Q: What does ωB97M-V//ωB97X-D3(BJ) give for gaseous ZnCpEt (name: (cyclopentadienyl)(ethyl)zinc) (remark: not checked against measurements; the ion is at best metastable)?
A: The adiabatic electron affinity (the anion is rearranged) is -0.22 eV and the anion vertical detachment energy (the anion is rearranged) is 0.90 eV.